Simulation summary

According to B2GP-PLYP-D3(BJ)//ωB97X-D3(BJ), gaseous BiI3 (name: bismuth triiodide) (remark: not checked against measurements) has an IE_v of 8.94 eV, an adiabatic IE with rearrangement upon ionization of 8.73 eV and an adiabatic electron affinity of 2.50 eV. At the r2SCAN+rVV10 level, the reaction [C4H9O3P]H* + Ru(EtCp)2 → [C4H9O3P]Ru(EtCp)* + EtCpH (Ru(EtCp)2 = bis(ethylcyclopentadienyl)ruthenium) at a full inhibitor layer of butylphosphonic acid (bound by BuPO3H2 + OH* → PC4H10O3* + H2O; 5.6 per nm²), less one molecule per cell, on Cu2O(100) slab with 5.6 bridge-bonded OH per nm² (native Cu oxide model) (A = 1.43 nm² per cell) (remark: not checked against measurements; from a constrained structure, not a true saddle; the reference layer relaxed to a lower form) shows a saddle-point energy relative to the isolated reactants of 4.43 eV and an activation energy Ea referenced to the adsorbed state of 5.17 eV. At the r2SCAN+rVV10 level, wurtzite AlN with Ca on 8.33% of the cation sites and Hf on 8.33% of the cation sites (stress-free, one quasi-random Al40Ca4Hf4N48 cell) shows a c-axis longitudinal acoustic velocity with piezoelectric stiffening of 8.90 km s⁻¹. At the scalar-relativistic r2SCAN level, an isolated system of one neutral calcium atom and one neutral lanthanum atom (lowest state found, positive when the dipole vector (− to +) points toward La) shows a dipole moment with the atoms 1.2 Å apart of 0.24 D, a dipole moment with the atoms 1.3 Å apart of 0.85 D, a dipole moment with the atoms 1.4 Å apart of 1.03 D, a dipole moment with the atoms 1.5 Å apart of 0.74 D, a dipole moment with the atoms 1.6 Å apart of 0.38 D and a dipole moment with the atoms 1.8 Å apart of -0.22 D. At the RPBE-D3//r2SCAN+rVV10 level, AlMe3 adsorbed on bare β-Ga2O3(010) (coverage 0.73 per nm², intact) (remark: not checked against measurements; partly dissociated, with a bond stretched by over 18%; the surface is metastable, as it has a lower form; at best metastable, as a reacted form is lower in r2SCAN+rVV10) shows a ΔE_ads relative to ½ Al2(CH3)6(g) of -1.68 eV. According to RPBE, F impurity at the Σ5 (210)[001] symmetric tilt grain boundary in face-centered cubic Ir (1 solute atom per 0.83 nm²) (remark: the same calculation in r2SCAN missed its lab check) has a lowest segregation energy, referenced to a substitutional site in bulk Ir (negative values favour segregation) of -1.34 eV. According to BEEF-vdW on rescaled rev-vdW-DF2 geometries, migration of the O atom deeper into W at its (110) surface (1.8 O atoms/nm², from its most stable site on the surface to that 2.15 to 4.3 Å deep) has an overall classical barrier height (ZPE excluded) of 5.55 eV. At the r2SCAN ΔSCF level, an O atom (neighbours Ga at 1.85 Å (which has 5 O), In at 2.04 Å (6 O), In at 2.24 Å (6 O)) in amorphous oxide of In and Ga in the atomic ratio 1:5 (defect-free, melt-quenched sample 2) (remark: not checked against measurements; a learned potential made the glass) shows a ΔEB(O 1s) with respect to the pristine-film O average of -0.88 eV. At the rev-vdW-DF2 level, the band of the Ge-H stretch of GeH bonded to three Ge (one mode per cell) at the reacting site before the step AsH3(g) + H* → AsH2* + H2(g) (at a surface Ge atom) on hydrogen-covered germanium (111) (in-plane cell area of 1.2 nm²) shows a mean bond distance of the stretching bonds of 1.560 angstrom. At the a mean-field microkinetic model on rev-vdW-DF2 (worse than guessing on published processes) level, thermally activated ALD of MoSi2 on the silicon-terminated (10-11) plane of its hexagonal form, dosing MoCl5 and then Si2H6 (doses: 10 Pa for 2 s then 100 Pa for 10 s, with 5 s purges) (remark: this model missed its lab check; some by-products' volatility is assumed; saturation is unsure, as dense layers rebuild the surface; no growth of MoSi2; that may be false, as this functional puts deposition too far uphill; the amount may depend on the film's assumed reach) shows a net Mo gain per ALD cycle at a substrate temperature of 100 °C of 0.00 atoms/nm², a net Si gain per ALD cycle at a substrate temperature of 100 °C of 0.00 atoms/nm², a net Mo gain per ALD cycle at a substrate temperature of 200 °C of 0.00 atoms/nm², a net Si gain per ALD cycle at a substrate temperature of 200 °C of 0.00 atoms/nm², a net Mo gain per ALD cycle at a substrate temperature of 300 °C of -0.066 atoms/nm² and a net Si gain per ALD cycle at a substrate temperature of 300 °C of -0.13 atoms/nm². According to RPBE//rev-vdW-DF2, MoO(OH) adsorbed on Mo/N-terminated β-Mo2N(001) (remark: the same calculation in rev-vdW-DF2 missed its lab check) has an E_form (ref. Mo(s), H2O(g), H2(g)) of -1.17 eV. According to r2SCAN meta-GGA, an O atom (bonded to 2 Ga and 1 Zn; 2.78 Å from the defect) at interstitial H (charge -1; as a hydroxyl; nearest metals Zn at 2.3 Å, Ga at 2.5 Å, Ga at 2.5 Å, Zn at 2.6 Å and Zn at 2.8 Å) in amorphous 2:1:2 indium-gallium-zinc oxide (remark: such values missed their lab check; a learned potential made the glass; metals trap two of the electrons, and in HSE06 such forms are almost never as stable as charge +1) has a C_Q(¹⁷O) of 5.25 MHz and an asymmetry parameter η of the electric field gradient tensor of 0.40.